At the DFT-r2SCAN level, rhombohedral MgLa2SnO6 [R-3] (under uniaxial strain of +2.4% in the [0001] direction, other dimensions fixed) shows an energy difference ΔE with respect to the unstrained lattice of 5.487 meV atom⁻¹ and a uniaxial stress (tension positive) of 5.528 GPa.

At the DFT-r2SCAN level, monoclinic Cd2HgSe3 [Cc] (under biaxial strain of +1.5% in the (001) plane, other dimensions fixed) shows an energy difference ΔE with respect to the unstrained lattice of 4.637 meV atom⁻¹ and a ⟨σ∥⟩ (tension positive) of 1.644 GPa.

At the DFT-r2SCAN level, monoclinic AlScN2 [C2/m] (under biaxial strain of +3% in the (100) plane, other dimensions fixed) shows an energy difference ΔE with respect to the unstrained lattice of 30.91 meV atom⁻¹ and a ⟨σ∥⟩ (tension positive) of 15.39 GPa.

At the rigid-ion Morse (force field) level, orthorhombic BaSr2CaO4 [Cmmm] (under biaxial strain of -2.4% in the (001) plane, other dimensions fixed) shows an energy difference ΔE with respect to the unstrained lattice of 12.20 meV atom⁻¹ and a ⟨σ∥⟩ (tension positive) of -5.127 GPa.

According to DFT-r2SCAN, wurtzite ZnS [P63mc] (+1.5% uniaxial strain along [1-100]) has an energy difference ΔE with respect to the unstrained lattice of 1.220 meV atom⁻¹ and a uniaxial stress (tension positive) of 1.464 GPa.

At the DFT-r2SCAN level, kesterite Ag2ZnSnTe4 (+1.5% biaxial strain parallel to (001)) shows an energy difference ΔE with respect to the unstrained lattice of 1.890 meV atom⁻¹ and a ⟨σ∥⟩ (tension positive) of 0.617 GPa.

At the DFT-HSE06 level, monoclinic Si6GeCSn4 [C2] (+2.4% biaxial strain parallel to (001)) shows an energy difference ΔE with respect to the unstrained lattice of 10.74 meV atom⁻¹ and a ⟨σ∥⟩ (tension positive) of 3.107 GPa.

According to DFT-r2SCAN, SrAl2C2 [P-3m1] (-0.5% biaxial strain in the (0001) plane) has an energy difference ΔE with respect to the unstrained lattice of 0.718 meV atom⁻¹ and a ⟨σ∥⟩ (tension positive) of -1.556 GPa.

At the DFT-HSE06 level, monoclinic Na2NiZnO4 [P2/m] (uniaxial strain ∥ [100]: +2.4%) shows an energy difference ΔE with respect to the unstrained lattice of 3.598 meV atom⁻¹ and a uniaxial stress (tension positive) of 4.641 GPa.

At the AM05 level, Hg3In3As2PSe3 [Cm] (+4.5% biaxial strain in the (010) plane) shows an energy difference ΔE with respect to the unstrained lattice of 33.37 meV atom⁻¹ and a ⟨σ∥⟩ (tension positive) of 4.035 GPa.

According to PET-OMat-S (machine-learned potential), monoclinic Al4N3P [Cm] (sheared by +2.25% between the [010] and [100] axes) has an energy difference ΔE with respect to the unstrained lattice of 1.825 meV atom⁻¹ and a σ_shear of 1.955 GPa.

At the r²SCAN+rVV10+SOC level, K2ThBr6 [P-31m] (+2% uniaxial strain along [11-20]) shows an energy difference ΔE with respect to the unstrained lattice of 0.634 meV atom⁻¹ and a uniaxial stress (tension positive) of 0.267 GPa.